First-principles data

PBEsol run on trigonal NbAlTe2 (space group P-3m1) finished: density of electronic states g(E) within roughly 0.2 eV on either side of the Fermi level = 0.385 states/eV per atom, mean magnitude of the group velocity on the Fermi surface = 3.749 10⁵ m/s
PBEsol run on rhombohedral HgCdSeTe (space group R3m) finished: cell volume per atom = 31 A^3/atom
WC run on orthorhombic AlCuCo2 (space group Pmmm), on the lattice of Ta2CuAl finished: density of electronic states g(E) within roughly 0.2 eV on either side of the Fermi level = 1.117 states/eV per atom, spin polarization around the Fermi energy = -61.04 %, highest spin magnetic moment among all atomic sites = 1.481 μ_B
WC run on trigonal Ga2NP (space group P3m1), at 5 GPa finished: density of electronic states g(E) within roughly 0.2 eV on either side of the Fermi level = 0.079 states/eV per atom
PBEsol run on tetragonal Ti2CaBaO6 (space group P4/mmm), +0.75% biaxial strain in the (001) plane finished: lattice strain perpendicular to the (001) planes = -0.455 %
PET-OMat-S (machine-learned potential) run on tetragonal MnLiAsO4 (space group I-4), +1.6% uniaxial strain along [001] finished: energy difference ΔE with respect to the unstrained lattice = 0.229 meV/atom, longitudinal stress in uniaxial tension (+) or compression (−) = 0.353 GPa
PBEsol run on La3In4Ge (space group I4/mcm), +0.75% biaxial strain in the (110) plane finished: cell volume per atom = 27 A^3/atom
rSCAN run on cubic Zn (space group I-43d) finished: density of electronic states g(E) within roughly 0.2 eV on either side of the Fermi level = 0.310 states/eV per atom
r²SCAN run on antifluorite Na2S, +1.6% biaxial strain in the (001) plane finished: theoretical lowest direct band-gap energy E_dir = 3.046 eV
r²SCAN run on vacancy-ordered double perovskite Cs2SnBr6 (space group Fm-3m) finished: formation energy from the elements = -1.6 eV per atom
LDA run on monoclinic AlB7N8 (space group Cm), at 4 GPa (remark: doubtful) finished: conduction-band effective mass = 0.92 m₀
PET-MAD-S 1.6 (machine-learned potential) run on Pb2ZrGeN4 (space group Cm), -3% biaxial strain in the (100) plane, other dimensions held finished: energy difference ΔE with respect to the unstrained lattice = 19.41 meV/atom, mean in-plane normal stress in the tension-positive convention = -6.752 GPa
optB88-vdW run on CdAs2SnS6, sheet, on the lattice of CdP2SnS6 finished: conduction band minimum below the vacuum level = 5.0 eV
PBE+D3(BJ) run on TaSe2 (space group P63/mmc), -0.75% biaxial strain in the (0001) plane finished: lowest zone-center optical phonon frequency (negative if imaginary) = 18.78 cm-1
LDA run on tetragonal Nb4CaSrSn2O12 (space group I4/mmm) finished: crystallographic density D_x = 6.071 g/cm³, average nearest-neighbor distance = 2.124 Å, lattice constant a = 5.649 Å, lattice constant c = 15.92 Å, average of the 6 shortest interatomic distances from the Nb site = 1.996 Å
r²SCAN run on tetragonal Mg2GeZnS4 (space group P4mm) finished: formation energy from the elements = -1.0 eV per atom
LDA run on monoclinic Au2Rb2I5Cl (space group Cm) (remark: doubtful) finished: reciprocal of the direction-averaged inverse hole effective mass = 0.367 m₀
PBE run on tetragonal Ge5SiN8 (space group I-4) finished: conduction-band effective mass = 0.25 m₀
r²SCAN run on tetragonal IrLaGe (space group I41md), +0.8% uniaxial strain along [001] finished: lattice constant a = 4.365 Å, lattice constant c = 14.32 Å, crystallographic density D_x = 9.829 g/cm³, average nearest-neighbor distance = 2.677 Å, shortest bond length from Ir to its first coordination sphere = 2.451 Å, longest Ir–X distance (X = first-shell neighbor) = 2.465 Å
PBE run on orthorhombic GaIn2PAs2 (space group Imm2), +1.5% biaxial strain in the (100) plane finished: cell volume per atom = 27 A^3/atom
GFN1-xTB (tight binding) run on monoclinic Ga2PAs (space group Cm), +0.8% uniaxial strain along [001] finished: cell volume per atom = 23 A^3/atom
r2SCAN+rVV10 run on θ-Ni2Si (space group P63/mmc) finished: theoretical bandgap = 0.0 eV [experimental value: Ni2Si (Pnma): band gap 0 eV (metallic, no gap)]
PBEsol run on cubic Fe4GdMg (space group F-43m) (remark: not the ground state) finished: formation energy from the elements = 0.0 eV per atom
rSCAN run on A15 Nb3Ge finished: theoretical bandgap = 0.0 eV [experimental value: band gap 0 eV (A15, a metal, no gap)]